crystal; space group; theory; result
orthorhombic KLaTi2O6; Pmm2, no. 25; PBEsol; calculated E_gap 1.85 eV
trigonal Co2AlSi2; P-3m1, no. 164; PBE; "cell length a 3.930 Å; unit-cell edge length c 4.626 Å; density ρ 5.396 g/cc; mean nearest-neighbour distance 2.290 Å; min. Al–1NN distance 2.390 Å; distance from Al to its farthest first-shell neighbor 2.390 Å"